Simulation summary

Formula & Symmetry & System & Functional & Remark & Result \\
\hline
Ag3AuCu2Sn2 & Pm, No. 6 & +1.5% biaxial strain in the (010) plane & PW91 & - & electronic DOS in a window of about ±0.2 eV centered on the Fermi energy 0.275 states/eV per atom; average in-plane normal stress (+ tensile, − compressive) 1.311 GPa \\
CaCoFeP2 & I-4m2, No. 119 & on the lattice of CaFeCoAs2 & GGA-PBE & - & electronic DOS in a window of about ±0.2 eV centered on the Fermi energy 0.652 states/eV per atom \\
As2ScW & P-6m2, No. 187 & at 7.5 GPa & GGA-PBE & - & electronic DOS in a window of about ±0.2 eV centered on the Fermi energy 0.652 states/eV per atom \\
BLiZn3 & P6/mmm, No. 191 & at 12 GPa & r²SCAN & doubtful & electronic DOS in a window of about ±0.2 eV centered on the Fermi energy 0.206 states/eV per atom \\
GeSiTaTi & Pmmm, No. 47 & -1% uniaxial strain along [100] & AM05 & - & electronic DOS in a window of about ±0.2 eV centered on the Fermi energy 0.478 states/eV per atom \\
CLi6Te & P-6m2, No. 187 & - & LDA & - & electronic DOS in a window of about ±0.2 eV centered on the Fermi energy 0.109 states/eV per atom \\
Fe2GaN3 & Imm2, No. 44 & - & GGA-PBEsol & - & electronic DOS in a window of about ±0.2 eV centered on the Fermi energy 0.573 states/eV per atom \\
MoS4V & P-6m2, No. 187 & +3% biaxial strain in the (0001) plane, other dimensions held & rev-vdW-DF2 & - & electronic DOS in a window of about ±0.2 eV centered on the Fermi energy 0.320 states/eV per atom; spin polarization around the Fermi energy -50.87 %; highest spin moment of any atom 0.737 Bohr magnetons; E_strain 22.89 meV/atom; average in-plane normal stress (+ tensile, − compressive) 6.805 GPa \\